Calculated properties

| Formula | Case | Theory | Remark | Result |
|---|---|---|---|---|
| the reaction H2* → 2 H* on Ru(0001) precovered with 3.1 Me-amd per nm² | 1.59 nm² cell, Me-amd: N,N'-dimethylacetamidinate | optB88-vdW//rev-vdW-DF2 | the same calculation in rev-vdW-DF2 missed its lab check on clean surfaces' barriers; an adsorbed state may be short-lived; no saddle was found on the path | maximum energy along the proposed reaction path, relative to the adsorbed reactant 0.03 eV |
| dissociation of adsorbed MoOF4 into adsorbed MoF4 and O on F-precovered Mo(110) (10.7 F atoms per nm²) | lateral cell area: 1.12 nm² | optB88-vdW//rev-vdW-DF2 | the same calculation in rev-vdW-DF2 missed its lab check on clean surfaces' barriers; the layer rearranges into a higher form than its reference, and a lower one may exist; an adsorbed state may be short-lived; the layer has a lower arrangement that the search missed; the barrier may be far too high, as the top wasn't joined to the reactant; no saddle, as the path falls straight to the products | maximum energy along the proposed reaction path, relative to the adsorbed reactant 0.43 eV |
| SiBrI2(ads) → SiBrI(ads) + I(ads) on clean Si-terminated ZrSi2(021), axes c < a < b | - | rev-vdW-DF2 | this method missed its lab check; no saddle, as the path falls straight to the products; the top lies below the separated reactants or products | maximum energy along the proposed reaction path, relative to the adsorbed reactant -0.04 eV |
| Br atom transfer from adsorbed SiHBr2 to the Si-terminated (112) surface of tetragonal WSi2, leaving SiHBr* | - | RPBE//rev-vdW-DF2 | no saddle, as the path falls straight to the products | maximum energy along the proposed reaction path, relative to the adsorbed reactant 0.34 eV |
| the reaction Ir(acac)(CO)2* → Ir(CO)2* + acac* on Ir(111) precovered with 11.2 Al per nm² | 1.61 nm² cell, acac: acetylacetonate | r2SCAN+rVV10//rev-vdW-DF2 | the same calculation in rev-vdW-DF2 missed its lab check on clean surfaces' barriers; the surface itself rearranges; a bond is so stretched that an adsorbate may be little more than its pieces; the layer rearranges into a higher form than its reference, and a lower one may exist; it may split as it lands; the search may have missed a lower arrangement of the layer; no saddle was found on the path | maximum energy along the proposed reaction path, relative to the adsorbed reactant 0.13 eV |
| elementary step MoO2(HBr)(NH2)Br* → MoO2(NH2)Br* + HBr* on the Mo/N termination of β-Mo2N(001) | - | r2SCAN+rVV10//rev-vdW-DF2 | the same calculation in rev-vdW-DF2 missed its lab check; the program warned about an electronic state; no saddle was found on the path | maximum energy along the proposed reaction path, relative to the adsorbed reactant 0.36 eV |
| reaction Al(CH3)2Cl* → Al(CH3)2* + Cl* on Al-terminated γ-TiAl(110) precovered with 3.7 CH3CH(CH3)O per nm² | lateral cell area: 1.37 nm² | RPBE//rev-vdW-DF2 | an adsorbed state may be short-lived; the layer rearranges into a higher form than its reference, and a lower one may exist; the search may have missed a lower arrangement of the layer; no saddle, as the path falls straight to the products; the reactant is unbound in this method, so this means little | maximum energy along the proposed reaction path, relative to the adsorbed reactant 1.11 eV |
| O2* → 2 O* on O-precovered Rh(211) (7.5 O/nm²) | lateral cell area: 1.07 nm² | optB88-vdW//rev-vdW-DF2 | the same calculation in rev-vdW-DF2 missed its lab check on clean surfaces' barriers; an adsorbed state may be short-lived; the layer rearranges into a higher form than its reference, and a lower one may exist; no saddle, as the path falls straight to the products | maximum energy along the proposed reaction path, relative to the adsorbed reactant 0.05 eV |
| the reaction AlH2(EtCp)* → AlH2* + (EtCp)* on Al-terminated NiAl(100) | - | rev-vdW-DF2 | this method missed its lab check; an adsorbate's ring lies on the surface, and has nearly left its metal; the barrier may be far too high, as the top wasn't joined to the reactant; no saddle, as the path falls straight to the products | maximum energy along the proposed reaction path, relative to the adsorbed reactant 0.31 eV |
| reaction Al(CH3CH(CH2)CH3)2(iPr-amd)* → Al(CH3CH(CH2)CH3)2* + iPr-amd* on Al/Cu-terminated η2-CuAl(001) (axes b < c < a) | iPr-amd: N,N'-diisopropylacetamidinate | rev-vdW-DF2 | this method missed its lab check; no saddle, as the path falls straight to the products; the top lies below the separated reactants or products | maximum energy along the proposed reaction path, relative to the adsorbed reactant -0.05 eV; apparent activation energy along the proposed path, relative to the reactant in the gas phase -1.41 eV |
| dissociation of adsorbed AlI3 into adsorbed AlI2 and I on CH2CHCH2-precovered Al/Rh-terminated RhAl(110) (3.0 CH2CHCH2/nm²) | lateral cell area: 1.01 nm² | r2SCAN+rVV10//rev-vdW-DF2 | the same calculation in rev-vdW-DF2 missed its lab check on clean surfaces' barriers; no saddle, and the path may rise further | maximum energy along the proposed reaction path, relative to the adsorbed reactant 0.86 eV; apparent activation energy along the proposed path, relative to the reactant in the gas phase -1.79 eV |
| reaction Mo((CH3)3CN)2(N(CH3)2)2* → Mo((CH3)3CN)2(N(CH3)2)* + N(CH3)2* on Si-terminated tetragonal MoSi2(112) precovered with 3.6 I per nm² | lateral cell area: 1.65 nm² | optB88-vdW//rev-vdW-DF2 | the same calculation in rev-vdW-DF2 missed its lab check on clean surfaces' barriers; no saddle was found on the path | maximum energy along the proposed reaction path, relative to the adsorbed reactant 0.91 eV |